[DFT (PBEsol)] Ta2LaBa3O9 in P-3m1, Ti_Ta defect, 1 out of 6: density of states within about 0.4 eV of the Fermi level = 0.205 states/eV per atom
[DFT (PBEsol)] ZnTlCl3 in C2/m, (001) slab, film thickness 14.6 Å: calculated band gap = 3.98 eV
[hybrid DFT (HSE06)] TiNi in Pnma: density of states within about 0.2 eV of the Fermi level = 0.304 states/eV per atom
[DFT (r2SCAN)] Al4CoRh2 in P4/mmm, V_Al⁰ defect, 28-atom supercell, referenced to the pure elements: formation energy = 2.49 eV
[hybrid DFT (HSE06)] ferric arsenate in Pmn21, (100) slab, film thickness 11.6 Å (remark: not the ground state): calculated band gap = 2.97 eV
[DFT (PBEsol)] BaMnP in P4/nmm: formation energy = -0.78 eV per atom
[r2SCAN+D3(BJ)] VHf3S4Se4 in Pm: density of states within about 0.4 eV of the Fermi level = 0.288 states/eV per atom, spin polarisation near the Fermi level = 68.46 %
[DFT (PBEsol)] Ti2Co in Fd-3m, Nb substituting for Ti (6-fold site), 1 in 16: substitution energy = 0.54 eV
[DFT (PBEsol)] GaAl4N3As2 in P1 (remark: doubtful): mean electronic relative permittivity = 8.601, long-wavelength refractive index (mean over directions) = 2.933
[optPBE-vdW] Ru2HoSi2 in I4/mmm, (100) slab, film thickness 4.1 Å: density of states within about 0.2 eV of the Fermi level = 1.431 states/eV per atom, spin polarisation near the Fermi level = -38.92 %, largest spin moment on one atom = 3.489 μB
[PET-MAD-S 1.6 (machine-learned potential)] Sn4Cu2Sr3 in C2/m: formation energy = -0.55 eV per atom
[HSE06+D3] Al2Se5 in C2/m, freestanding sheet, 4L: cleavage energy = 0.20 J/m²
[DFT (PBEsol)] Bi2PdRuHf2 in I-42d, (010) slab, film thickness 6.8 Å: work function = 4.08 eV
[WC] tantalum pentoxide in Cmmm: calculated widest gap near the Fermi level = 2.186 eV, calculated gap between filled and empty levels = 2.186 eV; vs experiment: Ta2O5 (phase not stated): band gap 4.0 eV (approximate)
[OFR2] Mo2TaSe3S3 in Cm: calculated band gap = 0.00 eV
[r2SCAN+D3(BJ)] GaZr2 in P63/mmc, (10-10) slab, film thickness 4.2 Å: density of states within about 0.2 eV of the Fermi level = 1.532 states/eV per atom
[PET-OMat-S (machine-learned potential)] RuCoTa in Imma: volume = 14.1 Å³ per atom
[r2SCAN+D3(BJ)] TiHfS2Se2 in P2/m, V_Se⁰ defect, 24-atom supercell, referenced to the pure elements: formation energy = 2.87 eV
[DFT (r2SCAN)] CuPd8La3 in Cm, V_Pd⁰ defect (site 1 of 4), 36-atom supercell: density of states within about 0.4 eV of the Fermi level = 0.406 states/eV per atom
[hybrid DFT (HSE06)] ZnPt8La3 in Cm, V_La⁰ defect (next to 1 La, 12 Pt and 3 Zn), 36-atom supercell, referenced to the pure elements (remark: doubtful: it includes the strain energy of another functional's geometry): formation energy = 2.53 eV
[DFT (PBEsol)] NiCo4 in Immm, (001) slab, film thickness 18.3 Å: density of states within about 0.2 eV of the Fermi level = 1.151 states/eV per atom, spin polarisation near the Fermi level = -74.84 %, largest spin moment on one atom = 1.863 μB
[SG4] SnZnAu2Sr in I-4m2, (100) slab, film thickness 8.8 Å: density of states within about 0.2 eV of the Fermi level = 0.441 states/eV per atom
[GAM] K2MgSnS4 in I-42m: volume = 26.5 Å³ per atom
[DFT (r2SCAN)] Al2Th2C3 in Pnnm: density of states within about 0.4 eV of the Fermi level = 0.133 states/eV per atom
[MS2] Mg2SeTe in R3m, V_Te⁰ defect, 52-atom supercell: calculated widest gap near the Fermi level = 1.962 eV, calculated gap between filled and empty levels = 1.962 eV
[DFT (PBEsol)] Mg2Pt6B in Fm-3m, neutral B vacancy, 36-atom cell: density of states within about 0.4 eV of the Fermi level = 0.615 states/eV per atom
[DFT (PBEsol)] CdZnMgSe2Te in Cmc21: formation energy = -0.73 eV per atom
[hybrid DFT (HSE06)] KNaZnO2 in C2/c, (001) surface, 8.9 Å film: electron affinity = 1.50 eV
[DFT-LDA] InScYN3 in P4/nmm: electron effective mass = 0.34 electron masses
[DFT (r2SCAN)] InTi2N MAX phase, Br_N defect, 1 out of 8: lattice constant a = 3.136 Å, lattice constant c = 14.12 Å, mean distance from the doped site to its 6 nearest neighbours = 2.419 Å, change in volume per atom = 4.777 %
[DFT-LDA] Ga5NiPdSr in Imm2, (010) slab, film thickness 17.8 Å: density of states within about 0.2 eV of the Fermi level = 0.399 states/eV per atom
[hybrid DFT (HSE06)] BaSnO3 in C2/c, (010) surface, 10.4 Å film: ionization energy = 5.05 eV; vs experiment: BaSnO3 (Pm-3m): ionisation energy 7.01 eV